Calculations on an O interstitial (O_i) in monoclinic InGaZnO4 (indium gallium zinc oxide) (space group #10) (Ga and Zn ordered in rows, charge +1, spin 1/2, about Cs symmetry, nucleus: In with 6 O at 2.12 to 2.31 Å, 2.31 Å from the atom with the most spin) with PBEsol on HSE06 geometries (remark: the state is in doubt; the isotropic part lacks core polarization) yield an isotropic ¹¹⁵In hyperfine coupling a of -20.9 MHz and an axial ¹¹⁵In hyperfine coupling b (A∥ = a + 2b) of -0.58 MHz.
Calculations on the intrinsic stacking fault on (111) in CdTe (space group F-43m) (with 10×10²⁰ free electrons per cm³) with DFT (r2SCAN) yield an expansion normal to the fault of 0.013 Å.
With DFT (PBEsol), we obtain for polar orthorhombic (Pca21) ZrO2 with Ba on 3.12% of the cation sites and compensating vacancies on 1.56% of the O sites (clamped to the polar phase's (111) plane at -1% biaxial strain, in its own lowest orientation, one quasi-random Zr31BaO63 cell) (remark: not checked against measurements) an energy relative to the polar Pca21 film of 0.0 meV per formula unit.
With ωB97M-V//ωB97X-D3(BJ), we obtain for the gas-phase dissociation tBuI → CH3CICH3 + CH3 (parent molecule: tert-butyl iodide) (remark: not checked against measurements) a bond dissociation energy at 0 K of 3.71 eV.
With r²SCAN+rVV10, we obtain for the reaction Si-H + NH3 → Si-NH2 + H2 of one molecule with one Si-H bond in amorphous SiCN:H with a hydrogen content of 39 at.% (simulation cell Si36N22C28H54) (local environment of one 1.49 Å bond selected for an energetically low transition state: target Si linked to 1 H, 1 N and 2 C, outgoing H to 1 Si) (remark: barely checked against measurements; the glass is a bond-switching model; probably about 0.2 eV too low, to judge by coupled cluster on molecules; the highest of 2 saddles) a transition-state energy (relative to the free gas and the empty glass) of 1.04 eV and an activation barrier (from the molecule's lowest state beside the bond) of 1.65 eV.
Calculations on SiHF* dissociation to SiH* + F* on the CoSi(100) surface exposing both Co and Si with r²SCAN+rVV10//rev-vdW-DF2 (remark: the same calculation in rev-vdW-DF2 missed its lab check; the slab's lower magnetic state isn't used) yield an activation barrier from the adsorbed reactant of 0.75 eV.
Calculations on the surface reaction SiFN(CH3)2* → SiN(CH3)2* + F* on the Si-terminated IrSi(011) surface (axes b < a < c) with optB88-vdW//rev-vdW-DF2 (remark: not checked against measurements) yield a reaction energy (each species adsorbed separately) of 0.43 eV.
Calculations on an O atom (bonded to 2 In and 2 Zn; 3.37 Å from the defect) at interstitial H (charge -1; as H on metal; nearest metals Zn at 1.7 Å, In at 1.8 Å, In at 3.1 Å, Zn at 3.1 Å and In at 3.3 Å) in amorphous In-Zn oxide (In:Zn = 1:1) with DFT (r2SCAN) (remark: such values missed their lab check; a learned potential made the glass; usually not the lowest form at this charge; includes a lasting rearrangement of the glass; the sign means little, as η is near 1) yield a quadrupole coupling C_Q of ¹⁷O of 3.24 MHz and a field-gradient asymmetry η of 0.90.